Simulation summary

[r²SCAN+U] strontium magnesium tungstate (I4/m): V/N = 12.4 Å³/atom
[DFT-HSE06] B₃Ba₄C₉Mg₂N₉O₁₅ (R3): ΔH_f = -1.63 eV per atom
[DFT-r2SCAN] Ca2C12HF (P-6m2): total magnetic moment per atom = 0.00 μB per atom
[DFT-r2SCAN] CoIr₂MgSb₃TaV (Pna2₁): computed band gap E_g = 0.00 eV
[DFT-PBEsol] FO₄Ti₃(1 1 1) slab (Cmcm): work function Φ = 4.14 eV
[DFT-HSE06] CaSnTe₂ (P4/nmm): computed band gap E_g = 0.89 eV
[rev-vdW-DF2] PdO2 (Pnnm): total magnetic moment per atom = 0.00 μB per atom
[an optimally tuned hybrid] O₁₁Sc₂Si₄ (C2/c): computed band gap E_g = 8.46 eV
[r²SCAN+rVV10] As₄CdGeIn₂(1 1 0) slab (I-4): surface energy σ = 0.72 J/m2
[r²SCAN+rVV10] Bi₂Cs₃Sb₅ (P4₁): V/N = 46.4 Å³/atom
[G0W0 with spin-orbit coupling] Br₂OSr₂ (Ibam): computed band gap E_g = 5.50 eV
[DFT-PBEsol] MgPd₅Te₂ (I4/mmm): intrinsic resistivity at 300 K = 37.2 μΩ cm